Simulation summary

| Compound | Symmetry | System | Functional | Result |
|---|---|---|---|---|
| CoPSe (0 1 0) | Pca21 | 11.1 Å thin film | DFT (r2SCAN) | E_vac − E_VBM 5.5 eV |
| B6Ba (3 1 1) | Pm-3m | 3.8 Å thin film | hybrid DFT (HSE06) | calculated lowest direct bandgap 0.502 eV |
| BaPt2Sb2 | C2/m | - | DFT (PBEsol) | wavenumber of the lowest-lying optical phonon at the Brillouin zone centre (negative if imaginary) 22.48 cm⁻¹ |
| Ca3O4Sr | Pm-3m | Ag_Sr, 1 out of 4 | PBEsol+SOC | net spin magnetic moment per cell 0.995 μ_B; highest spin moment of any atom 0.325 μ_B; largest single-atom μ_orb (magnitude) 0.058 μ_B |
| Ag8Sc | I4/mmm | Sc_i (q = 0), 27 atoms per supercell | HSE12s | electronic DOS in a window of about ±0.4 eV centered on the Fermi energy 0.391 states/eV per atom |
| AlGa2In5N8 | P3m1 | C_N (site 2 of 8), 1 out of 24 | DFT (r2SCAN) | unit-cell parameter a 3.392 angstrom; length of lattice vector c 22.32 angstrom; average bond length at the dopant site (4 nearest neighbors) 2.142 angstrom; relative change in mean atomic volume 0.278 % |
| HfSSe | C2/m | - | r²SCAN+D3(BJ) | unit-cell parameter a 25.02 angstrom; unit-cell parameter b 3.694 angstrom; length of lattice vector c 6.381 angstrom; volumetric mass density 6.711 g cm⁻³; ⟨dNN⟩ 2.580 angstrom; conventional-cell β 103.7 degrees |
| GaO | Imm2 | (110) surface, 5.8 Å film | DFT (r2SCAN) | ⟨dNN⟩ 1.831 angstrom; separation of the film's two opposite outermost atomic planes 4.735 angstrom; minimum nearest-neighbour distance 1.800 angstrom |